Calculations on monoclinic Ti₂ZrPb₃O₉ (space group No. 6) (+0.75% isotropic strain within the (001) plane) with revPBE (remark: doubtful) yield an electron effective mass of 0.99 mₑ.
With GGA-PBEsol, we obtain for monoclinic Na₂H₃CO₄F (space group No. 11) (+1% isotropic strain within the (010) plane) an electron effective mass of 0.59 mₑ.
Calculations on monoclinic Mo₂S₂SeTe (space group No. 6) with vdW-DF yield an electron effective mass of 0.71 mₑ.
With PBE+D3(BJ), we obtain for tetragonal ZnHgSiSe₂S₂ (space group No. 81) (+1.5% isotropic strain within the (110) plane) an electron effective mass of 0.19 mₑ.
With r2SCAN+D3(BJ)-ATM, we obtain for monoclinic P₄O₃S₃ (space group No. 5) an electron effective mass of 0.67 mₑ.
With r²SCAN, we obtain for rhombohedral Al₃Sc₄N₇ (space group No. 166) (-2% isotropic strain within the (0001) plane) an electron effective mass of 0.36 mₑ.
With optB88-vdW, we obtain for monoclinic ZrSi₃O₈ (space group No. 5) (remark: doubtful) an electron effective mass of 0.81 mₑ.
With r²SCAN, we obtain for orthorhombic TiSiO₄ (space group No. 51) (in the SnSiO₄ lattice) (remark: doubtful) an electron effective mass of 1.50 mₑ.
With GGA-PBE, we obtain for tetragonal MoW₃O₁₂ (space group No. 107) (remark: doubtful: the gap is so narrow that the bands may be inverted) an electron effective mass of 0.22 mₑ.
Calculations on YTaO4 (space group I-4m2) (on the lattice of ScTaO4) with r²SCAN (remark: doubtful) yield an electron effective mass of 0.47 mₑ.
With r²SCAN, we obtain for In2Ga3AlAs6 (space group P1) (-1.2% biaxial strain in the (001) plane) an electron effective mass of 0.06 mₑ.
With DFT-LDA, we obtain for Ge8SSe7 (space group Cm) (-0.75% uniaxial strain along [010]) an electron effective mass of 0.22 mₑ.
With GGA-PBE, we obtain for rhombohedral AlInO₃ (space group No. 161) (in the ScAlO₃ lattice) an electron effective mass of 0.30 mₑ.
With GGA-PBEsol, we obtain for orthorhombic Al₂Ga₂SbAs₃ (space group No. 42) (shear strain of +1.8% between the [001] and [010] directions) an electron effective mass of 0.13 mₑ.
Calculations on monoclinic W₂InCuO₈ (space group No. 3) (ε_[001] = -1%, uniaxial) with r²SCAN (remark: doubtful) yield an electron effective mass of 1.98 mₑ.
With vdW-DF-C09, we obtain for AlScInN3 (space group C2/c) (C2 order with 71% unlike pairs) an electron effective mass of 0.60 mₑ.
With GGA-PBEsol, we obtain for CrCl2 (space group Pnn2) (-0.8% biaxial strain in the (001) plane) (remark: doubtful: the result may have an error that comes from the set-up or the analysis) an electron effective mass of 2.11 mₑ.
With r²SCAN, we obtain for cubic AlSc₃N₄ (space group No. 215) (uniaxially strained by +1.5% along [110], zero transverse strain) an electron effective mass of 0.47 mₑ.
Calculations on tetragonal TiHfCa₃O₇ (space group No. 107) with r²SCAN yield an electron effective mass of 0.71 mₑ.
Calculations on rhombohedral Au₃AgO₂ (space group No. 166) ((0001) plane strained biaxially by +1.5%, remaining dimensions unchanged) with GGA-PBEsol (remark: doubtful) yield an electron effective mass of 0.79 mₑ.
With r²SCAN, we obtain for monoclinic Sn₂OF₂ (space group No. 12) an electron effective mass of 0.78 mₑ.
Calculations on Li2TaNbO6 (space group R3) (+1% biaxial strain in the (0001) plane) with GGA-PBEsol (remark: doubtful) yield an electron effective mass of 1.21 mₑ.
Calculations on hexagonal SiO₂ (space group No. 180) (shear strain of +2.4% between the [0001] and [112̄0] directions) with GGA-PBEsol yield an electron effective mass of 0.52 mₑ. Experiment gives SiO2 (amorphous) an electron mass of 0.5 m_e (film, tunnelling effective mass, thermally grown thin oxide, Fowler-Nordheim tunnelling).
With GGA-PBEsol, we obtain for Li2FeO3 (space group Cmc21) (remark: doubtful: the gap is so narrow that the bands may be inverted) an electron effective mass of 4.20 mₑ.
With GGA-PBEsol, we obtain for double perovskite TiLa₂MgO₆ an electron effective mass of 2.03 mₑ.
With SCAN, we obtain for tetragonal SnTi₂BaO₆ (space group No. 123) (in the SrTi₂SnO₆ lattice) (remark: doubtful) an electron effective mass of 0.65 mₑ.
Calculations on tetragonal SnZnHgS₄ (space group No. 82) with GGA-PBEsol yield an electron effective mass of 0.17 mₑ.
Calculations on orthorhombic Ta₂O₅ (space group No. 59) with r²SCAN yield an electron effective mass of 0.46 mₑ.
Calculations on trigonal GaIn₃Se₂S₂ (space group No. 156) (-2% isotropic strain within the (0001) plane) with PBEsol+D3(BJ) yield an electron effective mass of 0.12 mₑ.
With GGA-PBEsol, we obtain for rhombohedral Li₂SbNbO₆ (space group No. 148) an electron effective mass of 0.73 mₑ.
Calculations on orthorhombic SnHf₂SiO₈ (space group No. 35) with DFT-LDA yield an electron effective mass of 0.44 mₑ.
Calculations on orthorhombic Al₃BiLa₂O₉ (space group No. 65) with LAK yield an electron effective mass of 0.72 mₑ.